We ran r²SCAN on HSE06 geometries on the Pt_{Ge} defect in Ge (at the measured lattice, charge +1, spin 1/2, about C3v symmetry, nucleus: Ge with 4 Ge at 2.44 to 2.46 Å, 4.05 Å from the atom with the most spin, mean of 3 alike) (remark: sensitive to the k-mesh; rough, as it's sensitive to the k-mesh; the isotropic part lacks core polarization) and found that its isotropic hyperfine coupling A_iso of the ⁷³Ge nucleus is -22.1 MHz and its ⁷³Ge anisotropic hf coupling A_aniso (A∥ = A_iso + 2A_aniso) is -1.93 MHz.